DFT results

At the HISS level, a near-interface carbon interstitial in SiO2/4H-SiC(1-100) (1.1 Å into the amorphous SiO2 from interface 1, bonded to 1 C + 1 O at charge +2, bonded to 1 O at charge -2) (remark: one site in one model; one charge is only metastable; includes a wider rearrangement of the stack; its rebonding leaves an atom further out short of a bond; the same calculation in HSE06 missed its lab check) shows a transition level above valence band of 4H-SiC (+2/+1) of -0.10 eV and a transition level above valence band of 4H-SiC (-1/-2) of 3.89 eV.